Simulation summary

crystal & system & theory & remark & result \\
\hline
Ru(0001)-p(2×2)-O (θ = 1/4, hcp sites) & surface Ru atom (bonded to H, O and 9 Ru; 1.1 Å below the adsorbate-free surface's top heavy atom; one of 2 alike) beside reacted SiH2(NHtBu)2 (split into C8H20N2Si (on O and Ru) and 2 × H (on Ru)), coverage 0.57 per nm² & PBEsol ΔSCF on r2SCAN+rVV10 geometries & its lab check passed, but had no case like this; other products may be lower & BE(Ru 3d5/2) relative to the Fermi edge with single-line experimental calibration 279.95 eV; Ru 3d5/2 binding energy shift relative to the substrate peak -0.05 eV \\
bare Ir(111) & reaction Co(C5H5)(CO)* → Co(C5H5)* + CO* (further dissociation; following CoCp(CO)2 → Co(C5H5)(CO)* + CO*; the grafted Co is bonded to three Ir of the surface), 1.02 nm² cell & RPBE//r2SCAN+rVV10 & not checked against measurements; a structure isn't fully relaxed; other bonds change too; the saddle may be that of another motion; the starting surface has a lower form & forward barrier, highest climb from a minimum to a saddle point 0.01 eV \\